LDA gives LaRuSbO6 (P312) a net magnetization of 0.22 μ_B/atom.